Computed values

When the removal of one surface atom as NiCl2(g) on clean NiAl(110) surface after uptake of 8.7 Cl atoms/nm² (0.92 nm² cell) is calculated with RPBE//r²SCAN+rVV10 (remark: not checked against measurements; an upper bound), the energy of removal at the most favourable site found, using surface ligands where any are needed is 2.67 eV.